Task: estimate the DFT (PBEsol) result for the band of the bend of OH bonded to Si (mixed with the Si-O stretch of OH bonded to Si; the higher in wavenumber of 2 such; one mode per cell) at the reacting site after the step Hf-O-H* + SiCl4 → Hf-O-SiCl3* + HCl (earlier: HfCl4 binds at O-H and loses Cl as HCl, then H2O replaces the grafted group's Cl with OH, releasing HCl (three times)) on Q³ α-cristobalite SiO2(101) surface (4.9 SiOH nm⁻²) (simulation cell of 1.6 nm²) (remark: such values missed their lab check in r2SCAN+rVV10; another conformer than in r2SCAN+rVV10; the product may have lower forms).
Answer: wave number (harmonic) 1066 cm-1